Crystal; Symmetry; System; Functional; Sn off-site displacement Δr [Å]
GaInZnO4; R3m; Sn_In, ordered host, defect in charge state +1; r²SCAN; 0.01
zinc-blende GeSi; F-43m; Sn on Si's site, ordered model, neutral; r²SCAN; 0.00
AlSb; -; Sn_Sb, defect charge of -1; r²SCAN; 0.01
AlAs; -; Sn_As, defect charge of -1; r²SCAN; 0.00
β-Si3N4; P63/m; Sn_Si, zero net charge; r²SCAN; 0.09
α-Al2O3; R-3c; Sn_Al, defect charge of -1; r²SCAN; 0.42